Calculated properties

At the HSE06 level, Cu_Sn in tetragonal rutile tin(IV) oxide (charge 0, spin 3/2, about C2v symmetry, nucleus: Sn with 6 O at 2.05 to 2.08 Å, 3.69 Å from the atom with the most spin, mean of 4 alike) (remark: the ground state is unsure; the isotropic part lacks core polarization) shows a ¹¹⁹Sn isotropic hyperfine parameter of 17.0 MHz and an A_dip(¹¹⁹Sn) (A∥ = A_iso + 2A_dip) of -1.61 MHz.
According to HSE06, a Sn_Ga-V_As pair in cubic gallium monoarsenide (charge +1, spin 1/2, about Cs symmetry, nucleus: Sn with 3 As at 2.71 to 2.73 Å, part of the defect, 3.32 Å from the atom with the most spin) (remark: this charge is never the stable one; the isotropic part lacks core polarization) has a ¹¹⁹Sn isotropic hyperfine parameter of -2593 MHz and an A_dip(¹¹⁹Sn) (A∥ = A_iso + 2A_dip) of -48.5 MHz.